First-principles data

HfMnGa in I4mm was studied in PBEsol, where its single-crystal elastic constant C44 equals 79.72 GPa, its Hill-averaged Poisson ratio equals 0.308, its polycrystalline longitudinal sound velocity equals 4.785 km s⁻¹, its polycrystalline shear wave velocity equals 2.520 km s⁻¹ and its Debye characteristic temperature from elastic data equals 339.8 K.